Compound	Symmetry	Theory	Result
Mg3TeS2	Imm2	r²SCAN+rVV10	volume 26 A^3/atom
As2Te	P2/c	r²SCAN+D4	net spin moment 0.0 μB per atom
PaOsSe4	P2/m	r²SCAN+rVV10	ρ 8.50 g/cm^3; E_hull (compound itself excluded from the hull) 154 meV atom⁻¹; cohesive energy 5.20 eV/atom; DOS(EF) 0.53 per eV per atom
HoAl3	R-3m	PBE	modulus of rigidity (G) 51.6 GPa; E 126 GPa
Mn10Al11Si9	P4	r2SCAN	ρ 5.06 g/cm^3; E_hull (compound itself excluded from the hull) 24 meV atom⁻¹; cohesive energy 4.08 eV/atom; DOS(EF) 0.15 per eV per atom
CuVSe2	I-42d	r²SCAN+rVV10	E_AFM − EFM at the same geometry 38.4 meV per magnetic atom; change in ferromagnetic stabilization energy per 1% increase in volume -0.60 meV per magnetic atom; (V_↑↑ − V_↑↓)/V_↑↓ -0.15 %; FM/AFM ratio of local magnetic moment magnitudes 1.05
La2Pd3Cd14	R-3m	r2SCAN	net spin moment 0.0 μB per atom
VAu5Ga2	Pmc21	r2SCAN	highest magnetic moment on any atom 2.42 Bohr magnetons; saturation magnetisation μ_0M_s 0.24 T; magnitude of the spin polarization at the Fermi level 8 %
Sc3Co3Ge2Si	P-62m	r2SCAN	ρ 5.86 g/cm^3; E_hull (compound itself excluded from the hull) 6 meV atom⁻¹; cohesive energy 5.00 eV/atom; DOS(EF) 0.27 per eV per atom
Gd(OH)S	P21/m	r²SCAN+rVV10	ρ 5.40 g/cm^3; E_hull (compound itself excluded from the hull) -18 meV atom⁻¹; cohesive energy 5.39 eV/atom
GdBe2GeSi	I4mm	r2SCAN	calculated Eg 0.0 eV
Na2GeBr4	Cmmm	r²SCAN+rVV10	ρ 3.66 g/cm^3; E_hull (compound itself excluded from the hull) 8 meV atom⁻¹; cohesive energy 3.01 eV/atom